Formula & Case & Functional & Remark & Result \\
\hline
Ga$_{2}$O$_{3}$ in the amorphous state & Ga atom (bonded to 4 O at 1.85 to 1.89 Å), defect-free, quenched sample 5 & HSE06 on r²SCAN geometries & such values missed their lab check; a learned potential made the glass; the sign means little, as η is near 1 & ⁷¹Ga C_Q 17.9 MHz \\
amorphous 2:3:1 indium-gallium-zinc oxide & Ga atom (bonded to 4 O at 1.83 to 1.89 Å), defect-free, quenched sample 4 & r²SCAN & such values missed their lab check; a learned potential made the glass & ⁷¹Ga C_Q 11.7 MHz; asymmetry parameter η of the electric field gradient tensor 0.73 \\